| Crystal | Case | Method | Remark | Result |
|---|---|---|---|---|
| bare Ru(0001) | full inhibitor layer of benzotriazole (bound by benzotriazole → C6H5N3*), 1.57 nm² cell, 1.9 molecules per nm² | optB88-vdW//r2SCAN+rVV10 | r2SCAN+rVV10 missed its lab check on layers' densities and losses | mean reaction energy per molecule -3.47 eV; reaction energy of putting back the most weakly held molecule -2.95 eV |
| bare Cu(111) surface | full inhibitor layer of butylamine (bound by BuNH2 → C4H10N* + ½ H2), grafting density 6.1 molecules/nm², 1.48 nm² simulation cell | r2SCAN+rVV10 | this method missed its lab check on layers' densities and losses; the full layer is unfavourable at 200 °C and 100 Pa | mean reaction energy per molecule -0.33 eV; reaction energy of putting back the most weakly held molecule -0.53 eV |
| amorphous Al2O3 surface bearing 7.2 OH groups per nm² | full inhibitor layer of isopropanol (bound by iPrOH + OH* → C3H7O* + H2O), grafting density 3.6 molecules/nm², 1.11 nm² simulation cell | ωB97M-V//r2SCAN+rVV10 | r2SCAN+rVV10 missed its lab check on layers' densities and losses; one patch of a glass that a learned potential made; the slab has a lower form | mean reaction energy per molecule -0.27 eV; reaction energy of putting back the most weakly held molecule -0.19 eV |
| amorphous SiO2 surface bearing 4.1 OH groups per nm² | full inhibitor layer of 2,2,6,6-tetramethyl-3,5-heptanedione (enol) (bound by Hthd + OH* → C11H19O2* + H2O), grafting density 1.4 molecules/nm², 1.45 nm² simulation cell | ωB97M-V//r2SCAN+rVV10 | r2SCAN+rVV10 missed its lab check on layers' densities and losses; one patch of a glass that a learned potential made; the full layer is unfavourable at 200 °C and 100 Pa; the slab has a lower form | mean reaction energy per molecule -0.24 eV; reaction energy of putting back the most weakly held molecule -0.10 eV |
| bare W(110) surface | full inhibitor layer of hexamethyldisilazane (bound by SiMe3(NHSiMe3) → Si2C6H18N* + ½ H2), grafting density 2.0 molecules/nm², 1.48 nm² simulation cell | rev-vdW-DF2//r2SCAN+rVV10 | r2SCAN+rVV10 missed its lab check on layers' densities and losses; a molecule has in effect broken | mean reaction energy per molecule -1.22 eV |
| bare Mo(110) | full inhibitor layer of phenylphosphonic acid (bound by PhPO3H2 → PC6H6O3* + ½ H2), 1.54 nm² cell, 2.0 molecules per nm² | rev-vdW-DF2//r2SCAN+rVV10 | r2SCAN+rVV10 missed its lab check on layers' densities and losses | mean reaction energy per molecule -4.94 eV; reaction energy of putting back the most weakly held molecule -5.11 eV |
| bare TiN(100) | full inhibitor layer of 1-hexyne (bound by BuCCH → C6H9* + ½ H2), 1.78 nm² cell, 5.6 molecules per nm² | r2SCAN+rVV10 | this method missed its lab check on layers' densities and losses; its electronic state is in doubt; the full layer is unfavourable at 200 °C and 100 Pa | mean reaction energy per molecule -0.71 eV; reaction energy of putting back the most weakly held molecule -0.68 eV |
| amorphous HfO2 surface bearing 6.7 OH groups per nm² | full inhibitor layer of acetylacetone (enol) (bound by Hacac + OH* → C5H7O2* + H2O), grafting density 3.3 molecules/nm², 1.19 nm² simulation cell | optB88-vdW//r2SCAN+rVV10 | r2SCAN+rVV10 missed its lab check on layers' densities and losses; one patch of a glass that a learned potential made | mean reaction energy per molecule -0.64 eV; reaction energy of putting back the most weakly held molecule -0.42 eV |
| amorphous Si3N4 film surface with NH2 and NH site densities of 4.3 and 4.3 nm⁻², respectively | full inhibitor layer of CF3C2H4SH (bound by CF3C2H4SH + NH2* → C3H4SF3* + NH3), grafting density 3.4 molecules/nm², 1.16 nm² simulation cell | r2SCAN+rVV10 | this method missed its lab check on layers' densities and losses; one patch of a glass that a learned potential made; the slab has a lower form; this layer may not form | mean reaction energy per molecule -0.28 eV; reaction energy of putting back the most weakly held molecule -0.12 eV |
| amorphous TiO2 surface bearing 4.1 OH groups per nm² | full inhibitor layer of aniline (bound by aniline + OH* → C6H6N* + H2O), grafting density 2.7 molecules/nm², 1.46 nm² simulation cell | optB88-vdW//r2SCAN+rVV10 | r2SCAN+rVV10 missed its lab check on layers' densities and losses; one patch of a glass that a learned potential made; the full layer is unfavourable at 200 °C and 100 Pa | mean reaction energy per molecule 0.19 eV; reaction energy of putting back the most weakly held molecule 0.14 eV |